Simulation summary

TaV₂SnS₈ [P2/m] by LDA => electronic density of states near the Fermi level (within about 0.4 eV) 0.594 states/eV per atom, spin polarisation near the Fermi level 47.66 %, max. atomic spin moment ms 1.331 Bohr magnetons
SrCa6 [R-3] by PBEsol (remark: doubtful) => electronic density of states near the Fermi level (within about 0.4 eV) 1.459 states/eV per atom
ZrTi₂TaN₄ [P2/m], O_N (next to 2 Ta, 3 Ti and 1 Zr), 1 in 16 by PBEsol => electronic density of states near the Fermi level (within about 0.4 eV) 0.388 states/eV per atom
TiMo2RuN4 [P-3m1] by rev-vdW-DF2 => electronic density of states near the Fermi level (within about 0.4 eV) 0.631 states/eV per atom